interstitial F at the Σ9 (221)[1-10] symmetric tilt grain boundary in fluorite CoSi2, solute coverage 0.79 atoms/nm² by r2SCAN meta-GGA (remark: not checked against measurements) -> segregation energy from the same sort of site in bulk CoSi2 (negative if bound) (most stable site) -0.38 eV